DFT results

Y₂MgGeO₆ (112̄0) surface (R3̄), thickness t = 8.1 Å | r2SCAN+rVV10 | ionisation energy: 6.63 eV
SrO (101̄1) surface (P6₃/mmc), thickness t = 11.9 Å | N12-SX | ionisation energy: 5.09 eV
ordered In₀.₈Ga₀.₂P₀.₈Sb₀.₂ (100) surface (Imm2), thickness t = 8.4 Å | LDA | ionisation energy: 4.76 eV
BeGeSb2 (I-42d), (110) surface, 10.3 Å film | PBEsol | ionisation energy: 4.58 eV
ordered PbS₀.₂Se₀.₄Te₀.₄ (100) surface (I4mm), thickness t = 9.3 Å | GAM | ionisation energy: 4.32 eV
ordered Tl₂S₀.₅Se₀.₅ (010) surface (C2/m), thickness t = 4.4 Å | vdW-DF2 | ionisation energy: 4.70 eV
PbTe₂ (001) surface (Pa3̄), thickness t = 15.3 Å | WC | ionisation energy: 4.17 eV
SnTeS₄ (C2/m), two-dimensional (2D) nanosheet, 2L | r2SCAN+D3(BJ) | ionisation energy: 6.04 eV
HgAgRbTe₂ (100) surface (C2/m), thickness t = 13.7 Å | HSE06 | ionisation energy: 4.36 eV
NpI3 (Cmcm), sheet, 3 layers | rVV10 | ionisation energy: 5.06 eV
ordered Cd₀.₂Zn₀.₈S₀.₄Se₀.₆ (100) surface (Imm2), thickness t = 3.9 Å | HSE06 | ionisation energy: 6.46 eV
ZnInAsSe (R3m), (11-20) surface, 8.3 Å film | r2SCAN | ionisation energy: 5.54 eV
ordered Ga₀.₆Al₀.₄P (100) surface (C2), thickness t = 17.2 Å | PBEsol | ionisation energy: 5.02 eV
HfBa₂OS₃ (010) surface (Immm), thickness t = 5.0 Å | PBEsol | ionisation energy: 4.71 eV
SnGeO₃ (P2₁/c), two-dimensional (2D) nanosheet, 2L | LDA | ionisation energy: 5.99 eV
Al₂GeO₅ (001) surface (Cmcm), thickness t = 14.2 Å | PBEsol | ionisation energy: 8.02 eV
In3Ga2PSb4 (Imm2), (100) surface, 8.8 Å film | HSE06 | ionisation energy: 4.88 eV
ordered Cd₀.₈Zn₀.₂Se₀.₂Te₀.₈ (100) surface (I4̄m2), thickness t = 6.7 Å | HSE06 | ionisation energy: 5.73 eV
ZnMg₂N₂ (100) surface (C2/m), thickness t = 18.5 Å | rev-vdW-DF2 | ionisation energy: 4.54 eV
ordered WSe₁.₅Te₀.₅, sulfur on the selenium site (S_Se) (site 1 of 3) in a sheet, doped with 16.7% sulfur | PBEsol (remark: doubtful) | ionisation energy: 5.11 eV
ZnBeS₂ (110) surface (I4̄2d), thickness t = 3.6 Å | HSE06 | ionisation energy: 7.29 eV
ordered Cd₀.₈Zn₀.₂S₀.₂Se₀.₈ (112̄0) surface (R3m), thickness t = 4.2 Å | r2SCAN | ionisation energy: 6.05 eV
GaAl3P2As2 (P3m1), (11-20) surface, 5.9 Å film | PBEsol | ionisation energy: 5.55 eV
ordered Cd₀.₂₅Zn₀.₇₅S₀.₇₅Te₀.₂₅ (010) surface (Cm), thickness t = 4.0 Å | PBEsol | ionisation energy: 6.01 eV
AsP5 (Cm), sheet, 3 layers | LDA (remark: doubtful) | ionisation energy: 5.06 eV
Nb₃AsP₂ (010) surface (Fdd2), thickness t = 7.1 Å | HSE06 | ionisation energy: 4.05 eV
SrLi₄As₂ (112̄0) surface (R3̄m), thickness t = 6.6 Å | mBEEF | ionisation energy: 4.08 eV
Ga₄In₂Te₅Se, neutral antisite gallium on the indium sublattice (Ga_In) (next to 1 Ga, 2 Se and 1 Te) in a sheet, 36-site supercell | PBEsol (remark: doubtful) | ionisation energy: 5.10 eV
Cu₂O₃ (010) surface (Fdd2), thickness t = 14.9 Å | r2SCAN | ionisation energy: 6.94 eV
layered RhLiO₂ (112̄0) surface, thickness t = 6.1 Å | HSE06 | ionisation energy: 5.10 eV
KNa2P (Fm-3m), (110) surface, 12.7 Å film | PBEsol | ionisation energy: 3.03 eV
KHI2 (I4/mcm), (100) surface, 11.8 Å film | LDA | ionisation energy: 6.30 eV